{"compound": "O-vacancy–H complex near the SiO2/Si0.5Ge0.5(001) interface (Si0.5Ge0.5 strained to Si)", "system": "0.3 Å deep in Si0.5Ge0.5, measured from interface 1", "method": "DFT (r2SCAN)", "remark": "one site in one model; not checked against measurements", "binding energy (positive if bound) relative to interstitial H 8.4 Å into the Si0.5Ge0.5 (Fermi level at the VBM of Si0.5Ge0.5) [eV]": 1.11, "binding energy (positive if bound) relative to interstitial H 8.4 Å into the Si0.5Ge0.5 (Fermi level at mid-gap of Si0.5Ge0.5) [eV]": 0.90, "binding energy (positive if bound) relative to interstitial H 8.4 Å into the Si0.5Ge0.5 (Fermi level at the CBM of Si0.5Ge0.5) [eV]": 0.90}